r2SCAN ΔSCF gives Rh(Ga) in monoclinic IGZO (InGaZnO₄) (space group P2/m) (Ga and Zn ordered in rows, charge +2, atom: Ga with 5 O at 1.86 to 2.42 Å, 3.2 Å from the defect) (remark: such values missed their lab check, which had only other elements) a Ga 2p core-level shift relative to the perfect crystal of 0.87 eV, an initial-state term of ΔE_B(Ga 2p) (defective minus perfect crystal) of 0.95 eV and a final-state contribution to the Ga 2p core-level shift relative to the perfect crystal of -0.08 eV.
HSE06 ΔSCF on r2SCAN geometries gives a Ga atom (with a share of the trapped electrons; neighbours O at 1.86, 1.88 and 1.93 Å; nearest metal Ga at 2.45 Å; 1.53 Å from the defect) at an O vacancy (charge 0; the missing O was bonded to 3 Ga; nearest metals Ga at 1.5 Å, Ga at 1.9 Å, Ga at 2.5 Å, Ga at 3.1 Å and Ga at 3.5 Å) in amorphous Ga-Zn oxide (Ga:Zn = 5:1) (remark: not checked against measurements; a learned potential made the glass) a Ga 2p chemical shift in binding energy, referenced to the average of all Ga sites in the defect-free film of -0.67 eV.
LAK ΔSCF on r2SCAN geometries gives a Ga atom (with a share of the trapped electrons; neighbours O at 1.87, 1.90 and 1.93 Å; nearest metal Ga at 2.46 Å; 1.66 Å from the defect) at an O vacancy (charge 0; the missing O was bonded to 3 Ga; nearest metals Ga at 1.7 Å, Ga at 1.9 Å, Ga at 3.1 Å, Ga at 3.2 Å and Ga at 3.7 Å) in amorphous-phase Ga₂O₃ (remark: not checked against measurements; a learned potential made the glass; includes a lasting rearrangement of the glass) a Ga 2p chemical shift in binding energy, referenced to the average of all Ga sites in the defect-free film of -0.52 eV.
r2SCAN ΔSCF gives a Ga atom (neighbours O at 1.82, 1.85 and 1.88 Å; H at 1.59 Å; nearest metal Ga at 2.93 Å; 1.59 Å from the defect) at an O vacancy holding one H (charge +1; as H on metal; the missing O was bonded to 1 In, 1 Ga and 2 Zn; nearest metals Ga at 1.7 Å, In at 2.2 Å, Zn at 2.9 Å, Zn at 3.0 Å and Zn at 3.0 Å) in amorphous In-Ga-Zn oxide (In:Ga:Zn = 3:1:2) (remark: not checked against measurements; a learned potential made the glass; includes a lasting rearrangement of the glass; without the cell's charged background, about 0.2 eV higher per unit of positive charge) a Ga 2p chemical shift in binding energy, referenced to the average of all Ga sites in the defect-free film of 0.30 eV.